Si(110), with one H on each top Si atom, etch step Cl2(g) → Cl (on a further Si) + Cl (on the site's own Si and its neighbour H), with the surface's Si-H (the named bond) parted (the first reaction of Cl2 near the Si-H end group's bond of (*Si)(*SiH)2SiH), 1.25 nm² cell by HSE06-D3(BJ)//r2SCAN+rVV10 (remark: r2SCAN+rVV10 missed its lab check on barriers; a lower path may exist; another bond may react more easily) -> activation barrier (from the adsorbed state) 0.47 eV, transition-state energy (relative to the separated reactants) 0.28 eV, reverse barrier 0.71 eV
amorphous SiO2 slab with an areal density of 4.1 OH per nm², etch step (*O)2SiF(OH) + HCl(g) → (*O)2SiClF + H2O(g) (HCl replacing OH), at a site where one Si atom starts bonded to F at 1.59, O at 1.59, O at 1.61, O at 1.63 Å, 1.45 nm² cell by ωB97M-V//r2SCAN+rVV10 (remark: r2SCAN+rVV10 missed its lab check on barriers; one patch of a glass that a learned potential made; one site of one small amorphous model; the reference surface relaxed to a lower form; the surface is metastable, as it has a lower form) -> activation barrier (from the adsorbed state) 0.82 eV, transition-state energy (relative to the separated reactants) 0.51 eV, reverse barrier (from the adsorbed products) 0.74 eV, overall barrier (largest rise from any state to a later one, desorption included) 0.82 eV